First-principles data

sodium metathioantimonite (P4/mmm); WC; energy relative to the C2/m structure 88.70 meV/atom
BC8 carbon; MS2 (remark: doubtful: it includes the strain energy of another functional's geometry); energy relative to the C2/m structure 526.0 meV/atom
SnSi2 (I4/mmm); GFN1-xTB (tight binding); energy relative to the C2/m structure 259.1 meV/atom
Cs$_{3}$RhF$_{6}$ (R-3); r2SCAN; energy relative to the C2/m structure 0.24 meV/atom
beta-oxygen; OFR2 (remark: doubtful: it includes the strain energy of another functional's geometry); energy relative to the C2/m structure 4.63 meV/atom
PdSnSe$_{4}$ (P2$_{1}$/c); r2SCAN (remark: doubtful: it includes the strain energy of another functional's geometry); energy relative to the C2/m structure 154.4 meV/atom
zinc-blende InSb (F-43m); HSE12s (remark: doubtful: it includes the strain energy of another functional's geometry); energy relative to the C2/m structure -361.2 meV/atom
AsSb (P6$_{3}$mc); vdW-DF3-opt1 (remark: doubtful: it includes the strain energy of another functional's geometry); energy relative to the C2/m structure 187.5 meV/atom
scandium sesquioxide (R-3c); TPSS (remark: doubtful: it includes the strain energy of another functional's geometry); energy relative to the C2/m structure -42.97 meV/atom
FePdNi (P-6m2); RPA@PBEsol (remark: doubtful: it includes the strain energy of another functional's geometry); energy relative to the C2/m structure 75.27 meV/atom
stishovite (silicon(IV) oxide); MACE-MPA-0 (machine-learned potential); energy relative to the C2/m structure -28.58 meV/atom
RhCo (R-3m); MACE-MPA-0 (machine-learned potential); energy relative to the C2/m structure 13.22 meV/atom